DFT results

When the (0001) InSiO3 surface (P-31m, trigonal) (outermost layer In, subsurface 3 O, from the bulk band edges) is calculated with r²SCAN, the conduction band minimum below the vacuum level is 2.5 eV.

When the (001) high-temperature Ru2Ge3 surface (outermost layer 2 Ge, subsurface Ru, from the bulk band edges) is calculated with HSE, the conduction band minimum below the vacuum level is 3.5 eV.

We ran HSE on the (110) Sr2AlMoO6 surface (I4/mmm, tetragonal) (outermost layer half a layer of Sr2O2, subsurface AlMoO4 and Sr2O2, from the bulk band edges) and found that its conduction band minimum below the vacuum level is 1.3 eV.

When the (001) surface of Ag2GeO3 (P212121) (ending in Ag over O, from the bulk band edges) is calculated with r²SCAN, the conduction band minimum below the vacuum level is 6.0 eV.

When the (110) weberite-type Ag2ZnAlF7 surface (outermost layer half a layer of F, subsurface F and F, from the bulk band edges) is calculated with HSE, the conduction band minimum below the vacuum level is 4.2 eV.

We ran HSE on the (110) ZnFeF4 surface (Cmmm, orthorhombic) (outermost layer F, subsurface Zn, from the bulk band edges) and found that its conduction band minimum below the vacuum level is 3.6 eV.

When the (110) LiSr2Fe2N3 surface (C2/c, monoclinic) (outermost layer half a layer of N, subsurface LiSrFe, from the bulk band edges) is calculated with r²SCAN, the conduction band minimum below the vacuum level is 1.9 eV.

We ran HSE on the (001) surface of Ba3In2O5Cl2 (I4/mmm) (ending in Cl over Ba, from the bulk band edges) and found that its conduction band minimum below the vacuum level is 3.3 eV.